Calculated properties

compound, symmetry, system, theory, result
Cu6SnSb, "Fm-3m, No. 225", -, DFT-PBEsol, lowest zone-centre optic mode frequency (negative when imaginary) 77.27 cm⁻¹; EPC constant λ 0.319; electron mean free path λ (300 K) 12.77 nm
CuNb2Sb3, P-4m2, +1.5% uniaxial strain along [001], DFT (r2SCAN), mean transverse strain ε_trans -0.416 %
HgPb3S4, P-43m, -, N12-SX, computed bandgap 0.8 eV
MnAuGa, "P63/mmc, No. 194", -, DFT (r2SCAN), density of states within about 0.2 eV of the Fermi energy 0.367 states/eV per atom; near-EF spin polarization -28.38 %; maximum site-projected spin moment 4.270 μ_B